tetragonal BaWO4, Rb incorporated on the Ba sublattice, 1 in 4 by RS-DDH → net μ_spin per cell 1 μB, largest atomic spin magnetic moment 0.244 μB